| Formula | Symmetry | Case | Theory | E_form [eV per atom] |
|---|---|---|---|---|
| ReKO2F4 | P-421m | - | r2SCAN+rVV10 | -2.44 |
| Sn0.636Si0.364Se2 | P-3m1 | random mixed crystal | r2SCAN+rVV10 | -0.40 |